Within DFT-PBE, Cd₃Cu₂P₁₀ [R3m] (uniaxial strain ε = +0.5% along [11̄00]) (remark: doubtful) is found to have a mean electron mass of 0.23 m_e. MgO₄Zn₃ [P3m1] (uniaxially strained by +2% along [0001], zero transverse strain) was studied in DFT-PBEsol (remark: doubtful: the differences between the cells may be largely numerical noise or rounding), where its mean electron mass equals 0.19 m_e. GeO₈Si₂Sn [C2] (uniaxial strain ε = -1.6% along [100]) was studied in PBE+D3(BJ), where its mean electron mass equals 0.56 m_e. Ga₂InO₆Sc [P3̄m1] (shear strain of +1.5% between the [0001] and [11̄00] directions) was studied in DFT-PBE, where its mean electron mass equals 0.29 m_e. BaBiNaO₆Ti [F4̄3m] (pressurized to 12 GPa) was studied in PBE+U, where its mean electron mass equals 0.37 m_e. A sheet of GaTe was studied in DFT-PBE, where its mean electron mass equals 0.31 m_e. Al₂N₄SnZn [Pm] was studied in WC, where its mean electron mass equals 0.17 m_e. Within DFT-PBEsol, GeO₄Si [Fmmm] (pressurized to 12 GPa) is found to have a mean electron mass of 0.59 m_e. BTaC2 [P63mc] was studied in r2SCAN+rVV10, where its mean electron mass equals 0.12 m_e. BaO₉Sn₃Sr₂ [P4/mmm] (under biaxial strain of +3% in the (001) plane) was studied in DFT-r2SCAN, where its mean electron mass equals 0.19 m_e. Within DFT-PBEsol, NiSiTi [F4̄3m] is found to have a mean electron mass of 0.87 m_e. Within DFT-PBE, Na2TaNbO6 [R-3] (remark: doubtful) is found to have a mean electron mass of 0.48 m_e. Within DFT-r2SCAN, Al₂Ga₂O₈Sn [C2/m] (under biaxial strain of +2% in the (100) plane) is found to have a mean electron mass of 0.33 m_e. Within DFT (LDA), CaLa2HfO6 [P21/c] is found to have a mean electron mass of 1.87 m_e. LuAgSe2 [P212121] was studied in DFT-PBEsol, where its mean electron mass equals 0.58 m_e. Within DFT-PBE, CdS₂Zn [P3m1] (uniaxial strain ε = -0.75% along [11̄00]) is found to have a mean electron mass of 0.14 m_e. Within PBE+D3(BJ), Al2SbBr [Cm] is found to have a mean electron mass of 0.49 m_e. Within DFT-PBE, Pb₃SnTe₄ [P4/mmm] (under biaxial strain of -2.4% in the (001) plane) (remark: doubtful: the gap is so narrow that the bands may be inverted) is found to have a mean electron mass of 0.12 m_e. MgHfSi2O7 [C2] (+3% uniaxial strain along [010], other dimensions held) was studied in DFT-PBE, where its mean electron mass equals 0.62 m_e. N₂SiZn [P3m1] was studied in DFT-r2SCAN, where its mean electron mass equals 0.22 m_e. Within DFT-PBE, AgHgAsS3 [Cc] (+1% biaxial strain in the (001) plane, other dimensions held) is found to have a mean electron mass of 0.51 m_e. Within PBE+D3, CsAu3O2 [P-3m1] (remark: doubtful) is found to have a mean electron mass of 1.58 m_e. Ge₃N₈Si₃ [C2] (+1.6% biaxial strain in (001), no Poisson relaxation) was studied in DFT-PBEsol, where its mean electron mass equals 0.33 m_e. Within DFT-PBE, InYAl2N4 [P-42m] is found to have a mean electron mass of 0.22 m_e.